Calculated properties

RPBE//r²SCAN+rVV10 gives the reaction O-AlMe2* + Me2NNH2 → O-AlMe(NHNMe2)* + CH4 (co-reactant's ligand exchange; following O-H* + AlMe3 → O-AlMe2* + CH4; the grafted Al is bonded to one O and one OH of the surface) on α-cristobalite SiO₂(101) slab with 4.9 single Si–OH groups per square nanometer of surface (simulation box cross-sectional area: 1.63 nm2) (remark: r2SCAN+rVV10 missed its lab check on barriers) an activation barrier (from the adsorbed state) of 0.93 eV, a transition-state energy (relative to the separated reactants) of 0.40 eV and a reverse barrier (from the adsorbed products) of 0.73 eV.
RPBE//r²SCAN+rVV10 gives the ligand transfer F* + AlCl(CH3)2 → CH3* + AlFCl(CH3), which hands CH3 to a top Mg atom (originally bonded to 5 F; already with 1 CH3 in place of as many F) on (110)-oriented MgF₂ surface (periodic surface cell, 1.58 nm² in area) (remark: r2SCAN+rVV10 missed its lab check on barriers; no saddle was found; the ligand ends on another atom) an activation barrier (from the adsorbed state) of 1.98 eV.
HSE06-D3(BJ)//r²SCAN+rVV10 predicts that the etch step (*N)2(*NH)SiF + HF(g) → (*N)2SiF2···*NH2 (HF adding across the Si-N back bond (to *NH); biaxially strained by -4%) on β-Si₃N₄(0001) with 6.0 × 10¹⁴ NH₂/cm² and 6.0 × 10¹⁴ NH/cm² (simulation box with 1.38 nm² in-plane area) (remark: r2SCAN+rVV10 missed its lab check on barriers; a lower path may exist) has an activation barrier (from the adsorbed state) of 1.85 eV.
r²SCAN+rVV10 predicts that the reaction Br* + H* → HBr(g) (recombinative desorption) at two neighbouring rebonded atoms at a step's foot (Si-Br and Ge-H) on otherwise H-saturated Si(001)(2×1) containing rebonded SB steps (slab model with a 4.73 nm² lateral cell) (remark: this method missed its lab check on barriers; a lower path may exist; no saddle was found) has an activation barrier of 2.92 eV.
r²SCAN+rVV10 gives the etch step O2(g) → 2 O (each on 1 Ta) (O2 breaking its O-O bond) on bare cubic TaN(100), distorted (periodic surface cell, 1.54 nm² in area) (remark: not checked against measurements; no saddle was found; the barrier from the intact adsorbed state is unknown; the ideal slab's distortion is peculiar to this cell) an activation barrier (from the start of the path) of 0.00 eV.
RPBE//r²SCAN+rVV10 predicts that the etch step *Al + *NH2 + HF(g) + NH3(g) → *Al-F + NH3(g) + NH3(g) (HF turning NH2 into NH3, with NH3 as the proton's relay) on AlN(10-10), with one NH2 on each top Al and one H on each top N (0.93 nm² cell) (remark: not checked against measurements; a barrierless path may exist; a higher saddle may lie on the way; the saddle covers only a later part of the step) has an activation barrier (from the start of the path) of 0.56 eV and a transition-state energy (relative to the separated reactants) of -0.09 eV.
rev-vdW-DF2//r²SCAN+rVV10 gives the reaction CH3* + H* → CH4(g) (recombinative desorption) at two bonded surface atoms (In-CH3 and Sb-H) on otherwise unpassivated InSb(110) surface (slab model with a 1.80 nm² lateral cell) (remark: r2SCAN+rVV10 missed its lab check on barriers) an activation barrier of 1.23 eV and a reverse barrier (from the adsorbed products) of 2.15 eV.
ωB97M-V//r²SCAN+rVV10 gives the reaction Ge-H* + SiH3(NiPr2) → Ge-SiH3* + HNiPr2 (ligand exchange on a hydrogen-ended surface) on H-terminated Ge(100)-(2×1) with one H per dimer atom (slab model with a 1.28 nm² lateral cell) (remark: not checked against measurements) an activation barrier (largest rise from a minimum to a saddle) of 0.73 eV, a transition-state energy (relative to the separated reactants) of 0.17 eV and a reverse barrier (largest rise from a minimum to a saddle) of 0.60 eV.
RPBE//r²SCAN+rVV10 predicts that the etch step F(g) → F (on its neighbour Si), with the surface's C-Si parted (the first reaction of F• near the C-Si back bond of (*Si)3CF) on 4H-SiC(0001̄) slab whose top C atoms each carry one F (periodic surface cell, 0.98 nm² in area) (remark: r2SCAN+rVV10 missed its lab check on barriers; another bond may react more easily; on the hexagonally stacked one of this polytype's two terraces; semilocal DFT tends to lower or remove radicals' barriers) has an activation barrier (from the adsorbed state) of 0.21 eV, a transition-state energy (relative to the separated reactants) of 0.11 eV and a reverse barrier of 1.97 eV.
r²SCAN+rVV10 gives the reaction TiCl2* → TiCl* + Cl* (further dissociation; following TiCl4 → TiCl3* + Cl* and then TiCl3* → TiCl2* + Cl*; the grafted Ti is bonded to four W of the surface) on bare W(110) facet (slab model with a 1.13 nm² lateral cell) (remark: not checked against measurements) an activation barrier of 0.70 eV and a reverse barrier of 0.07 eV.
rev-vdW-DF2//r²SCAN+rVV10 predicts that the etch step HCl(g) → Cl (on 1 Ti) + H (on 1 O), with the surface's Ti-F formed (HCl splitting its H-Cl bond, starting over Ti and O) on fluorinated anatase TiO₂(001) with 4.7 terminal F per nm² (periodic surface cell, 1.28 nm² in area) (remark: not checked against measurements) has an activation barrier (from the adsorbed state) of 0.19 eV, a transition-state energy (relative to the separated reactants) of 0.02 eV, a reverse barrier of 0.45 eV and an overall barrier (largest rise from any state to a later one) of 0.19 eV.
RPBE//r²SCAN+rVV10 gives the etch step Cl2(g) → Cl (held as an anion, near the surface but with no covalent bond to it) + Cl (on the site's own Si and its neighbour Si), with the surface's Si-Si (the named bond) parted (the first reaction of Cl2 near the Si-Si dimer bond of (*Si)2(*SiCl)SiCl; biaxially strained by -2%) on Cl-terminated Si(100)-(2×1) (one Cl per dimer atom) (simulation box with 1.14 nm² in-plane area) (remark: r2SCAN+rVV10 missed its lab check on barriers; another bond may react more easily) an activation barrier (from the adsorbed state) of 1.29 eV, a transition-state energy (relative to the separated reactants) of 1.41 eV, a reverse barrier of 0.38 eV and an overall barrier (largest rise from any state to a later one) of 1.41 eV.
RPBE//r²SCAN+rVV10 gives the etch step (*O)Si(OH)3 + H2O(g) + H2O(g) → *OH + H2O(g) + Si(OH)4(g) (H2O breaking the last Si-O back bond, with a second H2O as the proton's relay; once the site has reacted with 2 H2O) on a-Si₂N₂O (1.7 NH₂ nm⁻², 3.4 OH nm⁻², 3.4 NH nm⁻²) (reacting Si initially has O nearest neighbors at 1.62, 1.62, 1.63 and 1.63 Å and loses its bond to the one at 1.62 Å, 1.18 nm² cell) (remark: r2SCAN+rVV10 missed its lab check on barriers; a higher saddle may lie on the way; its edge-sharing tetrahedra may be unusually reactive; one patch of a glass that a learned potential made; one site of one small amorphous model; the surface is metastable, as it has a lower form) an activation barrier (from the adsorbed state) of 1.31 eV, a transition-state energy (relative to the separated reactants) of 0.87 eV, a reverse barrier (from the adsorbed products) of 1.16 eV and an overall barrier (largest rise from any state to a later one, desorption included) of 1.31 eV.
r²SCAN+rVV10 gives the reaction ZnEt2 → ZnEt* + Et* (dissociative adsorption) on monolayer MoS2, with one top S in 16 missing (slab model with a 1.40 nm² lateral cell) (remark: this method missed its lab check on barriers) an activation barrier (from the adsorbed state) of 1.09 eV, a transition-state energy (relative to the separated reactants) of 0.49 eV and an overall barrier (largest rise from any state to a later one) of 1.09 eV.
HSE06-D3(BJ)//r²SCAN+rVV10 gives the reaction SiH3* → SiH2* + H* (decomposition of an adsorbed fragment; the group's H moves to a surface As atom that is three or more bonds from its site, and its Si atom bonds to a surface Ga atom that is two bonds from its site) at a threefold atom at the trench's edge and the dimer atom that it bears (Ga-SiH3 and As-H) on otherwise clean (001) surface of GaAs in the β2(2×4) structure (slab model with a 2.55 nm² lateral cell) (remark: r2SCAN+rVV10 missed its lab check on barriers) an activation barrier of 1.79 eV and a reverse barrier of 0.92 eV.
HSE06-D3(BJ)//r²SCAN+rVV10 gives the reaction O-GaEt2* + O3 → O-GaEt(CH2CH2-OOOH)* (oxidant's insertion; following O-H* + GaEt3 → O-GaEt2* + C2H6; the grafted Ga is bonded to one O and one OH of the surface) on hydroxylated β-Ga₂O₃(010) surface (5.8 terminal OH nm⁻², 5.8 bridging OH nm⁻²) (slab model with a 1.37 nm² lateral cell) (remark: not checked against measurements; a higher saddle may lie on the way; a lower path may exist; an electron probably moves on adsorption; one determinant describes ozone poorly; the surface has already gained unpaired spins) an activation barrier (from the adsorbed state) of 1.44 eV.
HSE06-D3(BJ)//r²SCAN+rVV10 predicts that the etch step *SbH + HF(g) → F (on 1 Ga) + *SbH-H (HF splitting its H-F bond; once the site has reacted with 1 HF) on (110) face of GaSb with no preadsorbed species (simulation box with 1.58 nm² in-plane area) (remark: not checked against measurements) has an activation barrier (from the adsorbed state) of 1.15 eV, a transition-state energy (relative to the separated reactants) of 0.53 eV and a reverse barrier of 0.48 eV.
HSE06-D3(BJ)//r²SCAN+rVV10 gives the reaction CH3* + H* → CH4(g) (recombinative desorption) at two bonded surface atoms (In-CH3 and P-H) on otherwise unpassivated InP(110) surface (slab model with a 1.47 nm² lateral cell) (remark: r2SCAN+rVV10 missed its lab check on barriers; a higher saddle may lie on the way) an activation barrier of 1.86 eV and a reverse barrier (from the adsorbed products) of 2.13 eV.
ωB97M-V//r²SCAN+rVV10 predicts that the reaction NH3(g) → NH2* + H* (dissociative adsorption; NH2 goes to the In atom and H to the As atom) at two bonded surface atoms (bare In and bare As) on clean InAs (110) (slab model with a 1.57 nm² lateral cell) (remark: r2SCAN+rVV10 missed its lab check on barriers) has an activation barrier (from the adsorbed state) of 2.28 eV, a transition-state energy (relative to the separated reactants) of 1.12 eV and a reverse barrier of 0.63 eV.
ωB97M-V//r²SCAN+rVV10 predicts that the reaction N2H4(g) + H* → N2H3* + H2(g) (exchange with a surface group; the molecule's H atom bonds to the surface group's H atom, and the rest of the molecule stays on the surface) at a surface Ga atom on GaN(0001) surface with hydrogen adatoms (3/4 ML H, 1.05 nm² supercell) (remark: not checked against measurements) has an activation barrier (from an intermediate) of 2.03 eV, a transition-state energy (relative to the separated reactants) of -0.32 eV and a reverse barrier (from an intermediate) of 1.26 eV.
r²SCAN+rVV10 gives the etch step *YF2 + HF(g) → *YF2-F + H (on 1 O) (HF splitting its H-F bond) on fluorinated bixbyite Y₂O₃(111) (F: 9.3 nm⁻²) (initial-state d(Y–O) = 2.20, 2.22, 2.28, 2.33 Å, d(Y–F) = 2.29, 2.38 Å, 1.94 nm² surface cell) (remark: not checked against measurements; no saddle was found; the barrier from the intact adsorbed state is unknown; the surface has many forms, and lower ones may exist) an activation barrier (from the start of the path) of 0.00 eV.
rev-vdW-DF2//r²SCAN+rVV10 gives the reaction S-H* + WF6 → S-WF5* + HF (first ligand exchange) on zinc-blende ZnS(110) with 1 ML H₂S relative to surface Zn, 1/3 ML of it dissociated into SH and H (slab model with a 1.22 nm² lateral cell) (remark: r2SCAN+rVV10 missed its lab check on barriers; the reference surface relaxed to a lower form) an activation barrier (from the adsorbed state) of 0.88 eV, a transition-state energy (relative to the separated reactants) of 0.73 eV, a reverse barrier (from the adsorbed products) of 0.96 eV and an overall barrier (largest rise from any state to a later one, desorption included) of 0.88 eV.
HSE06-D3(BJ)//r²SCAN+rVV10 predicts that the reaction C2H5* + H* → C2H6(g) (recombinative desorption) at the two atoms of one dimer (Ga-C2H5 and P-H) on otherwise clean 2×4-reconstructed GaP(001) with mixed (heteronuclear) dimers (simulation box cross-sectional area: 2.36 nm2) (remark: r2SCAN+rVV10 missed its lab check on barriers; a higher saddle may lie on the way; the surface rearranged as it relaxed) has an activation barrier of 1.61 eV and a reverse barrier (from the adsorbed products) of 1.63 eV.
PBE0-D3(BJ) on r²SCAN+rVV10 geometries gives the reaction W-O + H2 → W-H + H-O of one molecule with one W-O bond in glassy WO₃ (at the bond giving the lowest saddle point located) (remark: barely checked against measurements; a learned potential made the glass; its cells are open ones, with large voids; probably about 0.2 eV too low, to judge by coupled cluster on molecules; the search is unsure in glasses with a metal; reducing the cations instead may be far more favourable; the attacked bond doesn't fully break) an activation barrier (from the molecule's lowest state beside the bond) of 1.40 eV.